{"compound": "ZrWN2", "space_group": "P-6m2", "method": "PBEsol", "density [g/cm3]": 11.53, "average nearest-neighbour interatomic distance [Å]": 2.192, "lattice constant a [Å]": 2.927, "unit-cell parameter c [Å]": 5.883, "mean bond length between the Zr site and its 6 nearest neighbours [Å]": 2.346}
{"compound": "NaAgIn2S4", "space_group": "C2/m", "system": "under 3 GPa pressure", "method": "HSE06@PBE", "theoretical minimum direct energy gap [eV]": 2.187}
{"compound": "TaReS2Te2", "space_group": "P-6m2", "method": "PBE+D3(BJ)", "V/N [Å3/atom]": 20.0}
{"compound": "Mg2TiSiO6", "space_group": "R3", "method": "PBEsol", "me* [m₀]": 2.08}